Computed values

Q: What does LDA give for Y2InSbO7 [Ama2] (on the lattice of Y2InBiO7)?
A: The calculated smallest direct gap is 2.537 eV.
When unstrained Y2InSbO7 (pyrochlore, Fd-3m) is measured, the optical gap is 2.62 eV.

Task: estimate the LDA (VWN)+SOC result for Ca2AuAs [Fm-3m] (on the lattice of Ca2AuSb) (remark: doubtful: the gap is so narrow that the bands may be crossed or inverted).
Answer: calculated smallest direct gap 0.024 eV

Q: What does GW (G0W0@HSE06) give for Sr4OSe3 [P4/mmm, no. 123]?
A: The calculated smallest direct gap is 3.616 eV.

Q: What does HSE06 give for Al4GaN5 [Immm, no. 71]?
A: The calculated smallest direct gap is 4.857 eV.